* product complex of the gas-phase silylation Sc(acac)3 + SiH4 → Sc(SiH3)(acac)2 + Hacac, singlet; Hacac: acetylacetone (enol), acac: acetylacetonate: ωB97X-D3(BJ) Sc–O distance (bond broken in the reaction) 2.19 Å, MBO(Sc–O) for the bond broken during the reaction 0.26, H–Si distance (bond broken in the reaction) 3.57 Å, MBO(H–Si) for the bond broken during the reaction 0.00, Sc–Si distance (bond formed in the reaction) 2.76 Å, scandium-silicon bond order from Mayer analysis for the bond that the reaction forms 0.79